Relaxed structures from a DFT study of Si on Ga's site at the perfect screw dislocation in GaP (F-43m)

They can include metastable forms and reference structures, such as a clean host or a free molecule. Learned potentials proposed many of the starting structures, and made any amorphous part.

The defect in the dipole's cell (Ga287P288Si, charge -1), relaxed in r2SCAN:
576
Lattice="20.4179 -18.8984 1.9269 19.8643 18.8984 -1.9277 0 0 15.4207" pbc="T T T"
Ga 28.947 9.828 -0.93
Ga 13.305 6.633 -0.653
P 13.309 8.991 -0.728
P 26.709 9.082 -0.719
Ga 15.535 9.789 -0.576
Ga 24.451 13.035 -0.57
P 17.797 5.886 -0.485
P 24.486 5.941 -0.537
Ga 20.018 6.695 -0.467
P 20.009 9.056 -0.509
Ga 22.234 9.864 -0.544
P 15.536 12.147 -0.545
P 22.226 12.226 -0.486
Ga 17.754 12.958 -0.454
Ga 17.825 3.529 -0.344
P 17.735 15.316 -0.313
Ga 19.943 16.138 -0.281
Ga 32.478 0.278 0.041
Ga 39.142 0.383 0.027
P 19.868 18.493 -0.023
Ga 5.562 0.461 0.101
P 24.709 -3.511 0.362
Ga 13.576 -2.845 0.369
Ga 26.936 -2.692 0.433
P 5.474 2.808 0.372
Ga 34.595 3.476 0.435
Ga 28.886 0.489 0.473
P 32.393 2.639 0.621
Ga 7.698 3.56 0.608
Ga 11.349 -6.057 0.747
P 11.394 -3.737 0.665
P 7.701 5.931 0.707
P 29.233 -6.656 0.791
Ga 30.082 6.671 0.874
P 9.941 9.044 0.938
Ga 9.933 6.678 1.022
P 30.082 9.039 0.952
P 9.089 -6.706 1.079
Ga 31.459 -5.89 1.139
P 31.444 -3.514 1.189
P 27.827 5.995 1.198
Ga 12.183 9.786 1.159
Ga 25.59 9.883 1.241
P 12.237 2.679 1.292
Ga 27.826 3.66 1.259
P 14.44 5.853 1.317
P 25.591 12.251 1.311
Ga 16.665 6.655 1.42
Ga 23.364 6.726 1.396
P 16.66 9.015 1.368
P 23.36 9.089 1.369
Ga 18.883 9.823 1.42
Ga 14.415 12.925 1.375
P 4.556 -3.499 1.522
Ga 33.675 -2.813 1.534
Ga 6.768 -2.663 1.455
P 10.302 -0.553 1.504
P 25.617 2.812 1.533
Ga 14.454 3.493 1.465
P 21.14 5.918 1.469
P 18.876 12.182 1.467
Ga 21.094 12.994 1.466
P 18.947 2.74 1.619
Ga 21.161 3.557 1.602
P 21.064 15.352 1.618
Ga 12.44 0.354 1.844
Ga 25.582 0.447 1.818
P 33.62 -0.466 1.935
P 16.821 -0.436 1.945
P 23.41 -0.376 1.922
Ga 2.194 0.421 1.931
Ga 19.027 0.386 1.89
P 6.686 -0.324 2.008
Ga 35.823 0.355 1.972
P 19.222 -16.157 2.209
Ga 21.434 -15.338 2.222
P 21.343 -3.544 2.198
Ga 16.887 -2.793 2.186
Ga 23.56 -2.724 2.228
P 19.151 -6.714 2.349
Ga 21.374 -5.902 2.349
P 14.673 -3.608 2.315
P 35.746 2.708 2.312
Ga 4.359 3.588 2.312
P 21.415 -12.976 2.354
Ga 16.938 -12.248 2.404
Ga 23.637 -12.169 2.424
P 23.638 -9.805 2.449
Ga 19.159 -9.076 2.399
Ga 14.682 -5.968 2.446
P 14.715 -13.053 2.505
P 16.934 -9.884 2.451
P 25.869 -6.632 2.498
P 28.123 -3.473 2.495
Ga 10.197 -2.802 2.502
Ga 25.864 -8.994 2.575
P 8.824 2.886 2.621
Ga 31.247 3.478 2.632
Ga 12.456 -9.117 2.659
P 12.46 -6.758 2.672
Ga 28.111 -5.853 2.664
P 31.203 5.851 2.745
Ga 8.744 0.565 2.897
Ga 28.95 9.852 2.926
Si 28.804 0.601 3.021
P 11.079 5.87 3.016
P 32.61 -6.759 3.063
Ga 7.965 -5.864 3.064
Ga 11.077 3.5 3.117
P 13.308 9.002 3.128
P 26.707 9.112 3.146
P 7.988 -3.486 3.224
Ga 30.343 -2.797 3.152
P 28.949 2.852 3.189
Ga 13.312 6.642 3.205
Ga 26.698 6.756 3.151
P 24.477 5.955 3.323
P 20.007 9.049 3.347
Ga 15.536 9.791 3.28
Ga 22.231 9.858 3.312
P 15.535 12.15 3.314
Ga 24.45 13.026 3.28
P 34.83 -3.618 3.433
Ga 24.488 3.596 3.446
P 17.789 5.875 3.372
Ga 20.012 6.688 3.388
P 22.225 12.219 3.369
Ga 17.754 12.958 3.403
Ga 3.41 -2.723 3.508
P 15.588 2.701 3.454
Ga 17.811 3.515 3.514
P 17.732 15.317 3.548
Ga 37.037 -2.797 3.561
P 22.276 2.78 3.552
Ga 19.94 16.14 3.58
P 3.267 -0.377 3.839
P 20.135 -0.408 3.842
P 36.995 -0.441 3.833
P 26.823 -0.283 3.768
Ga 15.63 0.355 3.815
Ga 22.319 0.426 3.815
P 13.382 -0.459 3.918
Ga 5.446 0.428 3.921
Ga 32.581 0.369 3.924
Ga 39.187 0.385 3.87
P 19.864 18.494 3.855
P 22.563 -16.122 4.127
P 18.007 -3.584 4.127
Ga 20.219 -2.764 4.096
Ga 18.096 -15.378 4.173
P 24.712 -3.475 4.218
Ga 13.526 -2.81 4.223
P 30.391 -0.526 4.204
P 5.485 2.799 4.23
P 18.071 -13.015 4.31
Ga 20.292 -12.203 4.291
P 20.287 -9.84 4.328
P 22.509 -6.663 4.301
Ga 18.029 -5.944 4.27
Ga 26.946 -2.672 4.301
Ga 34.603 3.49 4.296
P 24.759 -12.951 4.357
Ga 15.81 -9.116 4.395
Ga 22.513 -9.029 4.361
P 15.809 -6.754 4.359
Ga 24.739 -5.849 4.385
Ga 13.583 -12.283 4.474
Ga 26.984 -12.162 4.524
P 13.585 -9.921 4.54
P 26.987 -9.804 4.525
P 11.28 -3.51 4.501
P 32.379 2.687 4.483
Ga 7.688 3.674 4.504
Ga 11.301 -5.907 4.596
P 7.683 6.004 4.577
Ga 29.225 -9.054 4.741
P 29.233 -6.693 4.651
Ga 30.07 6.672 4.733
P 9.943 9.046 4.796
P 30.078 9.039 4.801
P 9.082 -6.676 4.939
Ga 9.937 6.686 4.876
Ga 31.493 -6.029 4.971
P 31.529 -3.698 5.018
P 27.827 5.954 5.037
Ga 12.185 9.781 5.028
Ga 25.577 9.894 5.102
P 12.225 2.632 5.179
Ga 27.809 3.598 5.17
P 14.433 5.839 5.177
P 16.658 9.01 5.223
P 23.354 9.088 5.228
P 25.575 12.251 5.174
Ga 14.411 12.926 5.234
Ga 6.787 -2.698 5.285
Ga 14.447 3.47 5.333
P 21.135 5.92 5.327
Ga 16.661 6.648 5.278
Ga 23.355 6.727 5.258
Ga 18.883 9.82 5.276
P 18.879 12.182 5.322
Ga 21.1 12.996 5.321
P 4.564 -3.513 5.372
Ga 33.722 -2.844 5.368
P 25.594 2.816 5.387
Ga 8.716 0.524 5.516
P 18.944 2.74 5.474
Ga 21.157 3.561 5.462
P 21.074 15.356 5.471
P 33.746 -0.493 5.732
P 16.814 -0.443 5.744
Ga 19.008 0.384 5.722
Ga 25.657 0.469 5.681
P 6.578 -0.372 5.797
P 23.453 -0.364 5.752
Ga 2.2 0.42 5.823
Ga 35.911 0.351 5.8
Ga 12.353 0.319 5.915
Ga 16.878 -2.797 6.029
P 19.231 -16.159 6.065
Ga 21.441 -15.342 6.076
P 14.666 -3.615 6.139
P 21.343 -3.54 6.056
Ga 23.558 -2.714 6.094
P 21.418 -12.981 6.209
P 19.151 -6.712 6.208
Ga 21.374 -5.9 6.208
P 35.752 2.696 6.16
Ga 4.357 3.586 6.154
Ga 16.94 -12.244 6.261
Ga 23.64 -12.173 6.279
P 16.934 -9.88 6.311
P 23.633 -9.813 6.303
Ga 19.159 -9.074 6.257
P 25.856 -6.657 6.349
Ga 14.68 -5.975 6.287
P 28.091 -3.515 6.335
P 14.715 -13.044 6.369
Ga 25.862 -9.02 6.425
P 8.82 2.764 6.413
Ga 12.452 -9.118 6.482
P 12.452 -6.756 6.468
Ga 28.092 -5.882 6.513
P 30.391 -0.536 6.546
Ga 31.174 3.503 6.531
Ga 10.197 -2.894 6.571
P 31.203 5.873 6.602
Ga 30.343 -2.878 6.833
Ga 28.945 9.836 6.784
P 32.608 -6.768 6.946
Ga 7.945 -5.875 6.934
P 10.291 -0.569 6.911
Ga 11.039 3.503 6.948
P 11.065 5.869 6.869
P 28.94 2.808 7.033
Ga 26.697 6.752 6.988
P 13.307 8.992 6.988
P 26.703 9.104 6.992
P 7.949 -3.512 7.111
Ga 13.305 6.633 7.061
Ga 15.533 9.789 7.135
Ga 24.452 13.034 7.146
P 17.797 5.886 7.231
P 24.477 5.949 7.177
Ga 20.019 6.695 7.25
P 20.01 9.056 7.207
Ga 22.234 9.865 7.172
P 15.532 12.147 7.169
P 22.227 12.226 7.229
P 34.821 -3.618 7.304
P 15.615 2.708 7.317
Ga 24.489 3.59 7.324
Ga 17.751 12.957 7.257
Ga 37.027 -2.8 7.421
Ga 3.423 -2.717 7.36
P 22.274 2.777 7.408
Ga 17.826 3.529 7.373
P 17.731 15.314 7.402
Ga 19.94 16.136 7.431
P 26.675 -0.385 7.638
Ga 32.47 0.305 7.591
Ga 22.318 0.42 7.649
P 3.351 -0.368 7.706
P 20.113 -0.404 7.689
P 36.959 -0.449 7.717
Ga 15.792 0.365 7.671
Ga 39.151 0.381 7.739
P 19.862 18.49 7.693
P 13.641 -0.486 7.758
Ga 5.565 0.46 7.815
Ga 28.792 0.571 7.861
P 22.56 -16.121 7.989
Ga 18.097 -15.379 8.027
P 17.994 -3.576 7.981
Ga 20.209 -2.759 7.951
Ga 20.291 -12.209 8.144
Ga 18.022 -5.938 8.126
P 24.691 -3.518 8.069
Ga 13.578 -2.843 8.081
P 5.475 2.808 8.085
Ga 34.573 3.458 8.14
P 18.07 -13.019 8.164
P 24.76 -12.952 8.216
P 20.283 -9.848 8.183
Ga 22.507 -9.041 8.217
P 15.798 -6.742 8.215
P 22.497 -6.681 8.157
Ga 24.723 -5.876 8.24
Ga 26.917 -2.714 8.163
Ga 13.576 -12.257 8.334
Ga 15.804 -9.106 8.252
P 32.35 2.627 8.303
Ga 7.699 3.56 8.32
Ga 26.979 -12.146 8.409
P 13.572 -9.886 8.395
P 26.984 -9.793 8.393
P 11.395 -3.735 8.376
P 7.7 5.931 8.42
P 29.224 -6.687 8.504
Ga 11.351 -6.054 8.459
Ga 29.227 -9.048 8.598
Ga 30.079 6.681 8.597
Ga 9.932 6.681 8.735
P 9.938 9.046 8.653
P 30.083 9.047 8.664
P 9.09 -6.7 8.79
Ga 31.459 -5.941 8.813
P 31.46 -3.586 8.83
P 27.823 6.009 8.889
Ga 12.176 9.803 8.871
P 12.237 2.681 9.005
Ga 27.832 3.678 8.977
P 14.438 5.86 9.033
Ga 25.592 9.881 8.964
P 25.593 12.249 9.028
Ga 16.664 6.659 9.134
Ga 23.367 6.727 9.116
P 16.657 9.019 9.082
P 23.361 9.089 9.085
Ga 18.88 9.825 9.133
Ga 14.399 12.942 9.079
P 4.557 -3.5 9.237
Ga 33.67 -2.809 9.214
Ga 6.768 -2.663 9.169
P 10.303 -0.552 9.216
P 25.627 2.795 9.231
Ga 14.453 3.497 9.179
P 21.144 5.917 9.185
P 18.871 12.185 9.181
Ga 21.09 12.995 9.179
P 18.951 2.74 9.336
Ga 21.167 3.555 9.325
P 21.059 15.352 9.331
Ga 25.583 0.42 9.539
P 33.526 -0.472 9.568
P 23.399 -0.382 9.615
Ga 35.755 0.339 9.644
Ga 2.189 0.419 9.645
Ga 12.441 0.356 9.557
Ga 19.033 0.386 9.615
P 16.826 -0.435 9.662
P 6.688 -0.324 9.722
P 19.219 -16.161 9.925
Ga 21.433 -15.341 9.935
P 21.338 -3.549 9.908
Ga 16.889 -2.793 9.901
Ga 23.556 -2.729 9.947
P 14.675 -3.606 10.027
P 35.713 2.69 10.02
Ga 4.357 3.588 10.024
P 21.411 -12.981 10.066
Ga 16.93 -12.257 10.114
Ga 23.633 -12.174 10.135
Ga 19.154 -9.081 10.11
P 19.147 -6.719 10.059
Ga 21.369 -5.907 10.061
P 14.704 -13.065 10.213
P 16.929 -9.891 10.161
P 23.632 -9.813 10.16
P 25.859 -6.648 10.206
Ga 14.684 -5.966 10.158
P 28.12 -3.502 10.174
Ga 10.198 -2.801 10.214
Ga 25.857 -9.003 10.284
P 8.824 2.888 10.333
Ga 12.458 -9.113 10.373
P 12.462 -6.755 10.384
Ga 28.097 -5.857 10.368
Ga 28.94 0.543 10.368
Ga 31.211 3.481 10.373
P 31.22 5.857 10.452
Ga 8.745 0.567 10.61
Ga 28.953 9.847 10.643
Ga 30.366 -2.759 10.725
P 11.078 5.876 10.729
P 32.592 -6.741 10.779
Ga 7.966 -5.865 10.779
P 28.969 2.849 10.83
Ga 11.076 3.504 10.829
P 13.299 9.022 10.845
P 7.989 -3.486 10.936
Ga 13.307 6.657 10.918
Ga 26.718 6.727 10.876
P 26.715 9.092 10.864
P 24.489 5.944 11.035
Ga 15.529 9.805 10.99
Ga 22.231 9.858 11.025
P 15.52 12.164 11.023
Ga 24.45 13.024 10.994
P 34.804 -3.602 11.14
P 17.79 5.876 11.083
Ga 20.014 6.689 11.101
P 20.007 9.05 11.059
P 22.224 12.219 11.08
Ga 17.742 12.968 11.113
Ga 3.406 -2.724 11.222
P 15.589 2.702 11.165
Ga 17.813 3.515 11.227
Ga 24.518 3.581 11.155
Ga 37.012 -2.793 11.266
P 22.298 2.773 11.267
P 17.714 15.327 11.257
Ga 19.925 16.143 11.29
P 26.86 -0.305 11.409
P 36.942 -0.438 11.525
Ga 15.632 0.356 11.53
Ga 22.36 0.417 11.538
P 13.384 -0.459 11.631
P 3.264 -0.378 11.552
P 20.161 -0.407 11.562
Ga 32.435 0.254 11.635
Ga 5.444 0.429 11.633
Ga 39.146 0.381 11.571
P 19.843 18.497 11.556
P 30.329 -0.681 11.658
P 22.561 -16.124 11.84
P 18.012 -3.583 11.839
Ga 20.226 -2.763 11.81
Ga 18.069 -15.391 11.882
P 24.725 -3.489 11.919
Ga 13.527 -2.81 11.935
P 5.486 2.8 11.941
P 18.059 -13.025 12.021
Ga 20.282 -12.211 12.002
P 20.281 -9.847 12.039
P 22.506 -6.67 12.011
Ga 18.032 -5.943 11.982
Ga 26.959 -2.638 11.969
Ga 34.553 3.457 12.014
P 24.759 -12.951 12.068
Ga 15.812 -9.115 12.107
Ga 22.508 -9.034 12.072
P 15.812 -6.753 12.07
Ga 24.735 -5.851 12.092
Ga 13.586 -12.278 12.188
Ga 26.984 -12.157 12.236
P 26.987 -9.8 12.236
P 11.28 -3.511 12.212
P 32.344 2.622 12.192
Ga 7.688 3.678 12.215
P 13.591 -9.917 12.251
Ga 11.301 -5.908 12.308
P 7.684 6.009 12.288
P 29.234 -6.675 12.361
Ga 30.081 6.652 12.447
Ga 29.223 -9.033 12.452
P 30.081 9.025 12.514
P 9.941 9.061 12.507
Ga 9.937 6.698 12.587
P 9.083 -6.68 12.652
Ga 31.487 -5.968 12.697
P 31.495 -3.65 12.715
Ga 12.178 9.812 12.749
P 27.853 5.893 12.758
Ga 25.583 9.882 12.814
P 12.224 2.632 12.888
Ga 27.876 3.504 12.877
P 14.432 5.841 12.883
P 16.656 9.015 12.93
P 23.357 9.083 12.937
P 25.577 12.242 12.885
Ga 6.786 -2.699 12.996
Ga 14.445 3.472 13.041
P 21.14 5.917 13.036
Ga 16.659 6.652 12.985
Ga 23.363 6.72 12.965
Ga 18.881 9.825 12.984
P 18.875 12.186 13.028
Ga 14.403 12.941 12.951
Ga 21.096 12.999 13.029
P 4.563 -3.515 13.084
Ga 33.682 -2.822 13.084
P 25.632 2.799 13.095
Ga 8.715 0.525 13.227
P 18.951 2.739 13.183
Ga 21.167 3.557 13.168
P 21.07 15.36 13.177
Ga 25.77 0.452 13.346
Ga 19.022 0.383 13.433
P 33.692 -0.483 13.475
P 6.578 -0.372 13.507
P 16.823 -0.443 13.455
P 23.53 -0.364 13.477
Ga 35.854 0.336 13.509
Ga 2.185 0.422 13.528
Ga 12.35 0.319 13.625
Ga 16.881 -2.798 13.739
P 19.216 -16.161 13.772
Ga 21.43 -15.344 13.784
P 21.358 -3.538 13.767
Ga 23.581 -2.716 13.793
P 21.416 -12.982 13.918
P 19.153 -6.713 13.919
Ga 21.378 -5.899 13.917
P 14.668 -3.615 13.85
P 35.741 2.691 13.87
Ga 4.355 3.589 13.863
Ga 16.927 -12.255 13.973
Ga 23.638 -12.169 13.989
P 16.932 -9.888 14.022
P 23.637 -9.808 14.013
Ga 19.156 -9.077 13.968
Ga 14.681 -5.976 13.998
P 28.123 -3.459 14.031
P 14.704 -13.066 14.08
Ga 25.867 -9.004 14.133
P 25.87 -6.641 14.056
P 8.819 2.765 14.122
Ga 12.453 -9.122 14.194
P 12.453 -6.759 14.179
Ga 28.104 -5.824 14.214
Ga 10.196 -2.895 14.281
Ga 31.183 3.442 14.251
P 31.205 5.834 14.316
Ga 7.945 -5.878 14.645
Ga 30.372 -2.724 14.559
P 10.288 -0.57 14.621
P 30.487 -0.411 14.6
P 11.065 5.871 14.576
P 32.594 -6.731 14.676
Ga 11.038 3.504 14.656
Ga 26.714 6.722 14.692
P 7.949 -3.514 14.821
P 28.962 2.72 14.829
P 34.804 -3.604 15.02
P 15.614 2.706 15.023
Ga 24.503 3.581 15.015
Ga 37.011 -2.792 15.138
Ga 3.42 -2.715 15.068
P 22.285 2.774 15.115
Ga 22.351 0.416 15.349
P 3.346 -0.365 15.409
P 20.135 -0.402 15.399
P 26.755 -0.36 15.415
P 36.948 -0.439 15.425
Ga 15.79 0.363 15.375
P 13.639 -0.488 15.465
P 22.556 -16.119 15.696
Ga 18.083 -15.382 15.735
P 17.999 -3.576 15.691
Ga 20.217 -2.758 15.656
Ga 18.023 -5.938 15.835
P 18.068 -13.02 15.874
P 24.761 -12.947 15.925
Ga 20.289 -12.208 15.854
P 20.286 -9.847 15.893
Ga 22.51 -9.037 15.926
P 15.799 -6.745 15.925
P 22.505 -6.676 15.867
Ga 24.733 -5.868 15.944
Ga 13.569 -12.271 16.044
Ga 15.802 -9.11 15.962
Ga 26.981 -12.137 16.119
P 13.57 -9.896 16.106
P 26.989 -9.781 16.103
Ga 29.23 -9.025 16.309
